Compound	Symmetry	Case	Method	Substitution energy E_sub [eV]
triclinic SnGe₁₁	P1, #1	point defect Al_Ge (site 9 of 11), on 1 of 33 sublattice sites	r²SCAN	0.10
Ta2Cr	I4/mmm	Sb substituting for Cr, 1 in 9	SevenNet-0 (machine-learned potential)	0.46
MgTi2Sn	P4/mmm	Pb substituting for Mg, 1 in 8	HSE06	0.24
tetragonal Cu₂Pt₉Ta	P4/mmm, #123	point defect Nb_Ta, on 1 of 4 sublattice sites	r²SCAN+D3(BJ)-ATM	0.20